Calculated properties

| compound | space group | case | method | remark | result |
|---|---|---|---|---|---|
| Na3TeF | No. 221 | - | DFT (PBEsol) | - | shear modulus (Hill average) 21.53 GPa; Young's modulus (Hill average) 52.61 GPa; elastic constant C11 61.31 GPa; elastic constant C12 16.60 GPa; elastic constant C44 21.00 GPa; Poisson's ratio (Hill average) 0.222 |
| HfPtSi | Pnma | Ge substituting for Si, 1 in 8 | TM | doubtful: the cell isn't fully relaxed | substitution energy 0.6 eV |
| CaCO3 | No. 2 | (001) surface plane, 12.5 Å film | DFT-LDA | - | electron affinity 1.5 eV |
| Y2PdGa intermetallic | No. 11 | gold dopant on a palladium site, 1 in 8 | v2-sregTM | - | density of states within about 0.4 eV of the Fermi level 0.701 states/eV per atom |
| calcium silver oxide CaAgO2 | No. 12 | - | r2SCAN meta-GGA | - | volume 13 Å³ per atom |
| barium cadmium sulfide BaCdS2 | No. 62 | (001) surface plane, 20.7 Å film | DFT (PBEsol) | - | mean distance to the nearest neighbour 2.639 Å; distance between the film's outermost nuclei 19.92 Å; shortest distance between two atoms 2.447 Å |
| W3MoGe2Si6 | No. 12 | - | SevenNet-0 (machine-learned potential) | - | bulk modulus 196 GPa |
| GaSi2P | I-42d | - | PET-OMat-S+D3(BJ) (machine-learned potential) | - | formation energy 0.0 eV per atom |